{"formula": "an adatom of Mo on free-standing monolayer MoS2 (2H) under 2% biaxial tension", "xc": "rev-vdW-DF2", "remark": "the same atoms are lower as another defect; not checked against measurements", "formation energy when neutral (from bcc Mo) [eV]": 4.46, "formation energy when neutral (Mo-rich) [eV]": 4.46, "formation energy when neutral (S-rich) [eV]": 7.10}
{"formula": "Sc on Mo's site in free-standing monolayer 2H-MoTe2", "xc": "rev-vdW-DF2", "remark": "a lower bound, as the guest's own compounds aren't counted; not checked against measurements", "formation energy when neutral (Mo-rich, with Sc from hcp Sc) [eV]": -0.48, "formation energy when neutral (Te-rich, with Sc from hcp Sc) [eV]": -1.01}
{"formula": "Te substituting for S in free-standing monolayer 1T-HfS2", "xc": "rev-vdW-DF2", "remark": "not checked against measurements", "formation energy when neutral (from solid Te and α-S) [eV]": 1.29}
{"formula": "O adsorbed on free-standing single-layer 2H-WSe2", "xc": "r²SCAN+rVV10", "remark": "the same atoms are lower as another defect; not checked against measurements", "formation energy when neutral (from O2 gas) [eV]": 0.44}
{"formula": "indium atom replacing sulfur in a free-standing 2H-WS2 monolayer", "xc": "rev-vdW-DF2", "remark": "not checked against measurements", "formation energy when neutral (from solid In and α-S) [eV]": 3.19}
{"formula": "ruthenium atom replacing molybdenum in a free-standing 2H-MoSe2 monolayer", "xc": "rev-vdW-DF2", "remark": "not checked against measurements", "formation energy when neutral (from hcp Ru and bcc Mo) [eV]": 2.26}